DFT results

formula, symmetry, case, theory, calculated energy gap [eV], measured
Sr2IrCd2, C2/m, -, r2SCAN, 0.00, -
Sr2MgAsPO8, R3m, -, r2SCAN, 4.52, -
ScBiS3, P-1, P-1 order with 58% unlike pairs, WC, 1.40, -
FePdNi, I4mm, -, HSE06, 0.00, -
α2-Ti3Al, -, "+2.4% biaxial strain in the (10-10) plane, other dimensions held", HISS, 0.00, "unstrained Ti3Al (P63/mmc): band gap 0 eV (metallic, no gap)"
ZrNi4Sb, "F-43m, cubic", "+2.4% biaxial strain in the (001) plane, other dimensions held", HSE06, 0.00, -
In3As2Sb, "Immm, orthorhombic", +3% biaxial strain in the (001) plane, LDA, 0.00, -
Ag5Si, "Amm2, orthorhombic", +2% uniaxial strain along [100], r2SCAN, 0.00, -
TeI4, "I41/amd, tetragonal", "+2.4% biaxial strain in the (001) plane, other dimensions held", r2SCAN+D4, 2.11, -
In5C3N, "P63mc, hexagonal", +1.5% biaxial strain in the (10-10) plane, vdW-DF2, 0.00, -
MnFe4Co2Pd, I4/mmm, -, HSE06, 0.00, -
FePt3Ni8, P2/m, -3% biaxial strain in the (100) plane, PBEsol+DMFT, 0.00, -
Sn2HfS6, -, 2D sheet, HSEsol, 1.82, -
C6N6Te3, "P21/m, monoclinic", -, vdW-DF3-opt1, 0.31, -
NbMnAl, "P63/mmc, hexagonal", on the lattice of NbMnGa, HSE06, 0.00, -
CaMgTi4O10, "Amm2, orthorhombic", -, vdW-DF-cx, 2.74, -
InGa2Al3As6, "P3m1, trigonal", -, rMGGAC, 1.76, -
RuCoCuAl, "P4mm, tetragonal", +2.25% shear strain between [001] and [110], PBEsol+DMFT, 0.00, -
KBaP, "F-43m, cubic", -, RS-DDH, 1.98, -
W6IrRh, "Pm-3, cubic", -, HSE06, 0.00, -
Pb2Ga2O5, "Immm, orthorhombic", -, evGW0@PBEsol, 3.51, -
LuPt7, "Fm-3m, cubic", -, MVS, 0.00, -
Ta3W3Mo2, Immm, -2.4% uniaxial strain along [001], r2SCAN, 0.00, -
AgGa2PSe2, "I-4m2, tetragonal", -, TASK, 1.45, -